Calculated properties

non-crystalline Al$_{2}$O$_{3}$ with 7.2 surface OH groups per square nanometer, inhibitor layer of trimethoxy(phenyl)silane (bound by SiPh(OMe)3 + H* → SiC8H11O2* + CH4O), 1.11 nm² cell; optB88-vdW//r2SCAN+rVV10 (remark: r2SCAN+rVV10 missed its lab check on layers' densities and losses; one patch of a glass that a learned potential made; sensitive to the site; the full layer is bonded otherwise than a lone molecule; the slab has a lower form); saturation coverage, until sites run out or further molecules gain over 1.2 eV less than the first 2.7 molecules per nm²
hydroxylated m-ZrO$_{2}$(-111) (4.5 μ-OH per nm²), band of the O-H stretch of OH bonded to two Zr (the lower in wavenumber of 2 such; one mode per cell) at the reacting site after the step O-H* + MoO2Cl2 → O-MoO2Cl* + HCl, 1.3 nm² cell; r2SCAN+rVV10 (remark: the product may have lower forms); average interatomic distance in the bonds that stretch 0.964 Å; interatomic force constant along the bond axis, from the Cartesian Hessian 48.8 eV/Å²